Simulation summary

* Ti5O8 in P1: r²SCAN+U volume 10.9 Å³ per atom
* HgTeF6 in P-31c: r2SCAN meta-GGA energy above hull 111 meV/atom, cohesive energy 2.89 eV/atom, density 5.46 g/cm³, formation energy with spin-orbit coupling -1.869 eV/atom